ZrRuFeSn [P4/nmm] | MS0 (remark: doubtful: it includes the strain energy of another functional's geometry) | ΔE vs. F-43m order 2.417 meV atom⁻¹
AgSnBi [P4_2/mmc] | r2SCAN (remark: doubtful) | ΔE vs. F-43m order -15.20 meV atom⁻¹
ZrNH [P4_222] | LDA (remark: doubtful: it includes the strain energy of another functional's geometry) | ΔE vs. F-43m order 240.5 meV atom⁻¹
TaCoGe [P4_222] | LDA (remark: doubtful: it includes the strain energy of another functional's geometry) | ΔE vs. F-43m order 445.8 meV atom⁻¹
ZrRuCoGa [P4_2/mmc] | MACE-MPA-0 (machine-learned potential) | ΔE vs. F-43m order 9.636 meV atom⁻¹
NaBaCdSb [P-43m] | r2SCAN | ΔE vs. F-43m order 112.0 meV atom⁻¹
ScNbMnFe [P4_2/mmc] | MACE-MPA-0 (machine-learned potential) | ΔE vs. F-43m order 35.26 meV atom⁻¹
MgZrRuRh [P4/nmm] | BEEF-vdW (remark: doubtful: it includes the strain energy of another functional's geometry) | ΔE vs. F-43m order -0.201 meV atom⁻¹
MgLaYAl [P4/nmm] | revTPSS (remark: doubtful: it includes the strain energy of another functional's geometry) | ΔE vs. F-43m order 21.95 meV atom⁻¹
SnSiO4 [P4_122] | PBEsol | ΔE vs. F-43m order 26.68 meV atom⁻¹
AuZnAs [P-43m] | HSE06 (remark: doubtful: it includes the strain energy of another functional's geometry) | ΔE vs. F-43m order 65.43 meV atom⁻¹
LiTiPtGa [P-43m] | LDA (VWN) (remark: doubtful: it includes the strain energy of another functional's geometry) | ΔE vs. F-43m order 259.7 meV atom⁻¹
WMnFeGa [P-42m] | LDA (remark: doubtful: it includes the strain energy of another functional's geometry) | ΔE vs. F-43m order 35.99 meV atom⁻¹
TaCoNiGa [P4_2/mmc] | PET-OMat-S (machine-learned potential) | ΔE vs. F-43m order -9.487 meV atom⁻¹
LiZrCoPb [P4222] | HSE12 (remark: doubtful: it includes the strain energy of another functional's geometry) | ΔE vs. F-43m order -71.62 meV atom⁻¹
KBaHgSb [P-43m] | N12-SX (remark: doubtful: it includes the strain energy of another functional's geometry) | ΔE vs. F-43m order 3.736 meV atom⁻¹